DFT results

1. Zr₅ScN₆ (C2/m), (0 1 0) face, 9.6 Å film: r²SCAN+D3(BJ) electron work function 2.51 eV
2. PdHf₂Si₂ (C2/m), aluminum dopant on a silicon site (Al_{Si}) (next to 5 Hf, 3 Pd and 1 Si), 1 in 12: BEEF-vdW (remark: doubtful: it includes the strain energy of another functional's geometry) substitution energy E_sub 0.59 eV
3. AlIn₂As₃ (Cmc2₁), (1 1 0) face, 12.4 Å film: hybrid DFT (HSE06) computed minimum direct energy gap 1.752 eV
4. KRb₂At₃ (P3̄m1), neutral potassium vacancy (V_{K}), 24-atom cell: DD-RSH-CAM computed electronic gap between occupied and empty levels 0.000 eV, net magnetic moment of the simulation cell (spin only) 1 Bohr magnetons, maximum spin magnetic moment on a single atom 0.160 Bohr magnetons
5. wolframite-type MoNiO₄, gold dopant on a nickel site (Au_{Ni}), 1 in 4: DFT (r2SCAN) (remark: not the ground state) unit-cell parameter a 4.639 Å, b 5.770 Å, unit cell dimension c 4.912 Å, average distance from the dopant site to its 6 nearest neighbors 2.200 Å, atomic volume change ΔΩ/Ω0 4.478 %
6. WTaS₂Se₂ (R3m), tellurium dopant on a selenium site (Te_{Se}) (next to 3 W), 1 in 8: optB88-vdW (remark: doubtful: the average over energy may be far from the value at the Fermi level itself, and can even change the other way) near-Fermi-level density of states (DOS, window half-width ≈ 0.4 eV) 0.361 states/eV per atom
7. ZrYSb (I4/mmm), neutral yttrium vacancy (V_{Y}), 30-atom cell, from the pure elements: hybrid DFT (HSE06) (remark: doubtful: it includes the strain energy of another functional's geometry) energy of formation 2.95 eV
8. Ir₅Nb (P2/m): DFT (PBEsol) compression modulus 353 GPa
9. Sn₂Pd₂Y (P4/nmm), (1 0 0) face, 8.8 Å film: hybrid DFT (HSE06) near-Fermi-level density of states (DOS, window half-width ≈ 0.2 eV) 0.403 states/eV per atom
10. InAl3B2P6 (P3m1), neutral Al vacancy (site 2 of 3), 36-atom cell, from the pure elements: DFT (PBEsol) energy of formation 3.29 eV
11. IrYSi₃ (I4mm), (1 0 0) face, 4.2 Å film: HSE12s (remark: doubtful: it includes the strain energy of another functional's geometry) surface energy γ 1.52 J/m²
12. ZnSiSb2 (I-42d), (110) surface, 10.7 Å film: optB88-vdW (remark: doubtful: it includes the strain energy of another functional's geometry) surface energy γ 0.64 J/m²
13. BaAuSbTe3 (P21/m): DFT (PBEsol) computed Eg 0.28 eV
14. Y2Sc2GaN5 (R3m), neutral N interstitial, 30-atom cell, from the pure elements: DFT (r2SCAN) energy of formation 2.29 eV
15. LaFAt₂ (R3m), two-dimensional (2D) nanosheet, 4 layers: DFT-LDA (remark: doubtful: the result may have an error that comes from the set-up or the analysis) E_vac − E_VBM 5.88 eV
16. Cu₂BeI₄ (I4̄2m): hybrid DFT (HSE06) volume per atom 30.5 Å³/atom
17. Al₄GaSc₃N₈ (Cm): DFT-LDA computed largest energy gap near the Fermi level 3.047 eV, computed electronic gap between occupied and empty levels 3.047 eV
18. PdRb₂I₆ (I4/m), (1 0 1) face, 6.3 Å film: DFT (r2SCAN) E_vac − E_VBM 5.79 eV
19. W₂NbS₃Te₂Se (Cm): vdW-DF near-Fermi-level density of states (DOS, window half-width ≈ 0.4 eV) 0.359 states/eV per atom
20. Mg3Zn4Se7 (R3m): DFT (PBEsol) compression modulus 56 GPa
21. InZnHf₂, thin (110)-oriented layer, about 8 Å thick, with Mg for the outermost In: HISS+SOC near-Fermi-level density of states (DOS, window half-width ≈ 0.2 eV) 0.653 states/eV per atom
22. Ti2NbSn (Fm-3m), neutral Nb vacancy, 32-atom cell: hybrid DFT (HSE06) near-Fermi-level density of states (DOS, window half-width ≈ 0.4 eV) 0.580 states/eV per atom
23. SnLa₄Sb₂ (I4̄2d), gallium dopant on a tin site (Ga_{Sn}), 1 in 4: TASK near-Fermi-level density of states (DOS, window half-width ≈ 0.4 eV) 0.802 states/eV per atom
24. Re₃MnSr₄Si₄ (I4̄2m): PET-OMat-S (machine-learned potential) (remark: not the ground state) volume per atom 24.2 Å³/atom